Calculated properties

zb-GaN:Lu with Lu on 8.33% of cation sites, σ = 0, single SQS configuration, Ga44Lu4N48
functional: LDA
remark: the same calculation in HSE06 missed its lab check
theoretical band gap (counting any defect levels): 2.05 eV

am-SiO2 with a surface OH concentration of 4.1 per nm², Si atom (in H8NSi3; bonded to 3 H and N; one of 2 alike) of the adsorbed product of the step O-H* + SiH3(NSi2H6) → O-SiH2(NSi2H6)* + H2, surface concentration Γ = 0.69 nm⁻²
functional: r2SCAN+rVV10
remark: one small patch, and a learned potential made the glass; the surface is metastable, as it has a lower form; the product may have lower forms
silicon–hydrogen bond length: 1.48 Å
silicon–nitrogen bond length: 1.75 Å
height z (z = 0 at the top heavy atom of the adsorbate-free surface): -0.7 Å

tetragonal (P42/nmc) HfO2 with Mn on 3.12% of the cation sites and compensating vacancies on 1.56% of the O sites, stress-free, one quasi-random Hf31MnO63 cell
functional: LDA
remark: the same calculation in r2SCAN+rVV10 missed its lab check
total energy relative to the ferroelectric orthorhombic phase (Pca21): 52.0 meV per formula unit

BH3 on OH/H-terminated Si(100)-(2×1), one of each per dimer, with the OH groups all on one side of the dimer row, undissociated, 0.85 molecules/nm²
functional: HSE06-D3//r2SCAN+rVV10
remark: not checked against measurements; counts from the monomer, though the vapour can be largely dimers
adsorption energy, defined as E(adsorbate/surface) − E(surface) − E(free adsorbate): -1.19 eV

gaseous MoH(CO), name: carbonylhydridomolybdenum
functional: binary-encounter-Bethe (BEB) theory on Hartree-Fock orbitals with an ωB97M-V threshold
remark: not checked against measurements; Hartree-Fock's electronic state may differ from DFT's
rate coefficient for ionization by electron impact (Maxwell–Boltzmann distribution, k_BT_e = 2 eV): 6e-16 m³/s
rate coefficient for ionization by electron impact (Maxwell–Boltzmann distribution, k_BT_e = 3 eV): 3.6e-15 m³/s
rate coefficient for ionization by electron impact (Maxwell–Boltzmann distribution, k_BT_e = 5 eV): 1.8e-14 m³/s
rate coefficient for ionization by electron impact (Maxwell–Boltzmann distribution, k_BT_e = 10 eV): 7.3e-14 m³/s

amorphous HfO2 film surface with an areal OH density of 6.7/nm², reaction O-H* + SiMe3(OMe) → O-SiMe3* + MeOH (SiMe3(OMe) = methoxytrimethylsilane), at a gas pressure of 10 Pa, in a 1.19 nm² simulation cell
functional: transition-state theory on HSE06-D3(BJ)//r2SCAN+rVV10
remark: not checked against measurements; one patch of a glass that a learned potential made
Arrhenius activation energy of the gaseous product's desorption step, 250 °C: 0.55 eV
log10 of the desorption rate constant of the gaseous product in s⁻¹ at 250 °C: 12.9

Si2H6 on clean MgO(100), undissociated, 0.71 molecules/nm²
functional: HSE06-D3//r2SCAN+rVV10
remark: not checked against measurements
adsorption energy, defined as E(adsorbate/surface) − E(surface) − E(free adsorbate): -0.77 eV

Si4O5N2 on (001) silicon, Si dangling bond (backed by three Si, a centre of the Pb family) near the interface, 0.9 Å into the Si from interface 1, total charge 0, reaction: Si-H → bare Si + H on a nearby anion
functional: r²SCAN
remark: one path at one site in one model; only H's modes are counted; the same calculation in HSE06 missed its lab check
ZPE correction to the forward barrier (H): -0.064 eV
zero-point vibrational energy (ZPVE) correction to the forward barrier height, deuterium case: -0.045 eV
ZPVE correction to the reverse reaction barrier with H: -0.156 eV
zero-point contribution to the barrier of the back reaction with deuterium: -0.110 eV
reaction ZPE change, products minus reactants, with ¹H: 0.092 eV
change in reaction energy due to zero-point energy, deuterated: 0.065 eV

In-Zn-O in the amorphous phase (In:Zn at. ratio 1:5), Zn atom (neighbours O at 1.92, 1.95 and 1.96 Å; H at 1.72 Å; nearest metal Zn at 2.84 Å; 1.72 Å from the defect) at interstitial H (charge 0; as H on metal; nearest metals Zn at 1.7 Å, Zn at 1.7 Å, Zn at 2.5 Å, Zn at 2.9 Å and Zn at 3.0 Å)
functional: r²SCAN
remark: a learned potential made the glass; the structure isn't a minimum in HSE06; the isotropic part lacks core polarization; this form is never the stable one in HSE06
⁶⁷Zn isotropic hf coupling: -29.3 MHz
⁶⁷Zn hyperfine principal value (smallest in magnitude): -18.5 MHz
intermediate-magnitude principal value of the ⁶⁷Zn hyperfine tensor: -28.3 MHz
zinc-67 principal hyperfine parameter A of largest magnitude: -41.0 MHz

rhombohedral IGZO (R3m), oxygen monovacancy (V_O), ordered structure, O site coordinated by 3 Ga and 1 Zn, neutral charge state, directionally averaged
functional: r2SCAN + T-matrix and Boltzmann transport
remark: this method missed its lab check; the real, disordered material conducts heat much less well; a lower structure may have been missed; this charge state may not be the stable one
number density of defects degrading the 300 K lattice thermal conductivity by 10%: 6e+19 cm⁻³

the gas-phase dissociative ionization e⁻ + Ru(OH)3 → Ru(OH)2 + OH⁺ + 2 e⁻
functional: B2GP-PLYP-D3(BJ)//ωB97X-D3(BJ)
remark: not checked against measurements
0 K thermochemical threshold energy: 15.97 eV

Ru(0001), with a quarter layer of O in hcp hollows (2×2), C atom (bonded to 3 H and Al; one of 2 alike) of intact adsorbed AlHMe2, coverage 0.99 per nm²
functional: r2SCAN on r2SCAN+rVV10 geometries
remark: partly dissociated, with a bond stretched by over 18%; at best metastable, as a reacted form is lower
Bader charge on C in the ground state: -0.71 e
atoms-in-molecules (AIM) charge on C with the core vacancy present and its charge counted: -1.38 e
number of electrons gained by the adsorbate on core-hole formation from Bader analysis, which overestimates the charge transfer: 0.24